| compound | space group | system | method | remark | specific surface energy [J/m²] | expt. |
|---|---|---|---|---|---|---|
| Co5Ir4(110) slab | I4/mmm, No. 139 | 11.0 Å thin film | HISS | doubtful: it includes the strain energy of another functional's geometry | 1.45 | - |
| NdSBr | P21/c | (010) surface, 10.5 Å film | DFT (PBEsol) | - | 0.76 | - |
| Cu3Ga2Mg(10-10) slab | P6_3/mmc, No. 194 | 3.6 Å thin film | DFT (r2SCAN) | - | 1.32 | - |
| Ta4WMo | P4/mmm | (110) surface, 6.8 Å film | N12 | doubtful: it includes the strain energy of another functional's geometry | 3.03 | - |
| SiV7(100) slab | I4/mmm, No. 139 | 10.5 Å thin film | DFT-LDA | doubtful: it includes the strain energy of another functional's geometry | 2.76 | - |
| BaSe4TiZn(101) slab | P4/nbm, No. 125 | 9.6 Å thin film | hybrid DFT (HSE06) | - | 0.41 | - |
| P4SY5(110) slab | I4/m, No. 87 | 12.5 Å thin film | SevenNet-0 (machine-learned potential) | - | 1.10 | - |
| C3Nb2Ti(010) slab | C2/m, No. 12 | 14.0 Å thin film | hybrid DFT (HSE06) | doubtful: it includes the strain energy of another functional's geometry | 3.55 | - |
| SrCu2SiS4 | I-42m | (100) surface, 12.3 Å film | PET-OMAD-S (machine-learned potential) | - | 0.37 | - |
| K3WS4 | I-43m | (001) surface, 15.2 Å film | hybrid DFT (HSE06) | doubtful: it includes the strain energy of another functional's geometry | 0.21 | - |
| AuCu3Sn2Bi2 | P3m1 | (11-20) surface, 8.6 Å film | hybrid DFT (HSE06) | doubtful: it includes the strain energy of another functional's geometry | 0.65 | - |
| Pd3Ta(100) slab | Pmmn, No. 59 | 11.3 Å thin film | DFT (r2SCAN) | - | 1.91 | - |
| BaGaLiP2(100) slab | C2/m, No. 12 | 21.6 Å thin film | MS1 | doubtful: it includes the strain energy of another functional's geometry | 0.89 | - |
| Cr3Ge2V3(10-10) slab | R32, No. 155 | 9.4 Å thin film | DFT-LDA | doubtful: it includes the strain energy of another functional's geometry | 3.14 | - |
| O2Sr(001) slab | Immm, No. 71 | 9.7 Å thin film | DFT (PBEsol) | - | 0.68 | - |
| Al2O3(10-10) slab | P6_3/mmc, No. 194 | 7.8 Å thin film | rigid-ion Morse (force field) | - | 2.50 | Al2O3 (phase not stated): mean surface energy = 0.905 J/m² (polycrystal) |